Computed values

Q: What does SCAN give for tungsten tetrachloride (C2/m)?
A: The ΔEf is -1.01 eV atom⁻¹.
Measurements on it find a formation enthalpy of -443 kJ/mol (298 K).

Q: What does vdW-DF3-opt2 give for CoBr2 (P-3m1)?
A: The ΔEf is -0.28 eV atom⁻¹.
In experiments on it, the formation enthalpy is -55 kcal/mol (CdI2 type).

Q: What does r²SCAN give for Cr₅Ge₃ (I4/mcm)?
A: The ΔEf is -0.01 eV atom⁻¹.

Task: estimate the GGA-PBEsol result for LaNi₁₂B₆ (Cmc2₁).
Answer: ΔEf -0.44 eV atom⁻¹

Task: estimate the MS2 result for Fe2SiO4 (Pnma).
Answer: ΔEf -1.82 eV atom⁻¹
Experimentally, Fe2SiO4 (Pnma) has a formation enthalpy of -1480 kJ/mol, or -2.191 eV/atom (orthorhombic).

Q: What does HSE give for MAX-phase Ti₂GeC?
A: The ΔEf is -0.90 eV atom⁻¹.

Task: estimate the revPBE result for C12A7 (I4̄).
Answer: ΔEf -2.89 eV atom⁻¹
Experiment gives Ca12Al14O33 (I-43d) a formation enthalpy of -19414 kJ/mol (298 K).

Q: What does r²SCAN+D4 give for BaGa₂Si₂O₈ (C2/c)?
A: The ΔEf is -2.81 eV atom⁻¹.